ordered Si0.5Ge0.5 (#160), lattice parameters set to SiSn values by AM05 (remark: doubtful) => DOS within ~0.2 eV of E_F 0.034 states/eV per atom
CsCl-type CoSi (Pm-3m) by revPBE => DOS within ~0.2 eV of E_F 0.844 states/eV per atom, spin polarization ratio near the Fermi energy -57.43 %, maximum local spin moment 0.551 μ_B
MoTi4N5 (#166), +3% uniaxial deformation along [0001] by DFT (PBEsol) => DOS within ~0.2 eV of E_F 0.436 states/eV per atom, ΔE vs. the undeformed cell 9.408 meV per atom, uniaxial stress σ (positive in tension) 11.14 GPa
GeGa2Te4 (#166), external pressure of 4.5 GPa by r2SCAN+D3(BJ) => DOS within ~0.2 eV of E_F 0.436 states/eV per atom
GeAs2S2Te2 (#160), external pressure of 1.5 GPa by DFT-LDA (remark: doubtful) => DOS within ~0.2 eV of E_F 0.119 states/eV per atom
Mo2WGeSi5 (#8), -3.6% uniaxial deformation along [010] by DFT-LDA => DOS within ~0.2 eV of E_F 0.105 states/eV per atom
CuAl2-type Ta2Ni (I4/mcm) by MS2 => DOS within ~0.2 eV of E_F 0.967 states/eV per atom
NbInS4 (#166), external pressure of 5 GPa by DFT (PBEsol) (remark: doubtful) => DOS within ~0.2 eV of E_F 0.479 states/eV per atom
eta-Hf3N2 (R-3m), +2% biaxial strain in the (0001) plane by DFT (PBEsol) => DOS within ~0.2 eV of E_F 0.332 states/eV per atom, ΔE vs. the undeformed cell 14.37 meV per atom, average in-plane stress (σ_xx + σ_yy)/2 (tensile > 0) 8.109 GPa
Pb2SbNbO6 (#25) by DFT (PBE) => DOS within ~0.2 eV of E_F 0.212 states/eV per atom
Au5Co3 (#99) by r2SCAN meta-GGA => DOS within ~0.2 eV of E_F 0.529 states/eV per atom, spin polarization ratio near the Fermi energy -44.66 %, maximum local spin moment 2.143 μ_B
Au2InAlSb4 (#16) by WC => DOS within ~0.2 eV of E_F 0.505 states/eV per atom
V3WN4 (#164) by DFT (PBEsol) => DOS within ~0.2 eV of E_F 0.321 states/eV per atom
Ru, external pressure of 4 GPa by DFT-LDA => DOS within ~0.2 eV of E_F 0.751 states/eV per atom, ⟨v_F⟩ 7.137 10⁵ m/s
CSi3 (#156) by r2SCAN meta-GGA => DOS within ~0.2 eV of E_F 0.179 states/eV per atom, ⟨v_F⟩ 4.813 10⁵ m/s, shear modulus (VRH average) 74.88 GPa, E_Hill 185.9 GPa, second-order elastic constant C11 184.5 GPa, second-order elastic constant C12 66.03 GPa
Al5CuNbW (#123) by DFT (PBEsol) => DOS within ~0.2 eV of E_F 0.402 states/eV per atom
Ag by LAK => DOS within ~0.2 eV of E_F 0.273 states/eV per atom, ⟨v_F⟩ 14.45 10⁵ m/s, shear modulus (VRH average) 26.26 GPa, E_Hill 70.83 GPa, second-order elastic constant C11 96.65 GPa, second-order elastic constant C12 68.73 GPa; vs measured: shear modulus = 29 GPa (fcc), Young's modulus = 79 GPa (fcc), C11 = 122 GPa (cubic, 298 K), C12 = 93.4 GPa (fcc, 298 K)
PtAuSn8 (C222) by r2SCAN meta-GGA => DOS within ~0.2 eV of E_F 0.363 states/eV per atom
PdPtNi2 (#47) by DFT (PBEsol) => DOS within ~0.2 eV of E_F 1.497 states/eV per atom, ⟨v_F⟩ 2.575 10⁵ m/s, spin polarization ratio near the Fermi energy -60.45 %, maximum local spin moment 0.774 μ_B
Fe4RhCo3 (P4/mmm), at 6 GPa by optB86b-vdW => DOS within ~0.2 eV of E_F 0.882 states/eV per atom, spin polarization ratio near the Fermi energy -63.50 %, maximum local spin moment 2.746 μ_B
OsNbO4 (#65), +2% uniaxial deformation along [100], cell otherwise fixed by r2SCAN meta-GGA => DOS within ~0.2 eV of E_F 0.507 states/eV per atom, ΔE vs. the undeformed cell 7.941 meV per atom, uniaxial stress σ (positive in tension) 11.05 GPa
NbO2 (#136), lattice parameters set to VO2 values by PW91 => DOS within ~0.2 eV of E_F 0.496 states/eV per atom
rock salt ZrS (#225) by DFT (PBEsol) => DOS within ~0.2 eV of E_F 0.619 states/eV per atom, ⟨v_F⟩ 8.266 10⁵ m/s, shear modulus (VRH average) 63.26 GPa, E_Hill 166.4 GPa, second-order elastic constant C11 360.4 GPa, second-order elastic constant C12 45.40 GPa
Nb2CN (#156) by DFT (PBE) => DOS within ~0.2 eV of E_F 0.714 states/eV per atom